Calculated properties

Within first-order quasi-harmonic phonons in HSE06 (with r2SCAN's k-mesh correction), orthorhombic GaSiPN4 (I2_12_12_1, no. 24) is found to have a quasi-harmonic atomic volume at 300 K (HSE06) of 9.97 Å3/atom, a proportion of the positive thermal expansion contribution cancelled by negative-Grüneisen phonons at 300 K in HSE06 of 3 %, a linear thermal expansion coefficient along the a axis at 300 K (HSE06) of 2.0 ×10⁻⁶ K⁻¹, a coefficient of linear thermal expansion α_b along b at 300 K calculated with the HSE06 hybrid functional of 2.1 ×10⁻⁶ K⁻¹, a thermal expansion coefficient along the c axis at 300 K (HSE06) of 1.6 ×10⁻⁶ K⁻¹ and a minimum principal thermal expansivity at 300 K calculated with HSE06 of 1.6 ×10⁻⁶ K⁻¹.